Simulation summary

[MACE-MPA-0 (machine-learned potential)] ordered Hf0.75Ti0.25N [No. 65], +2% biaxial strain parallel to (100): elastic strain energy = 12.83 meV per atom, average in-plane normal stress (+ tensile, − compressive) = 8.922 GPa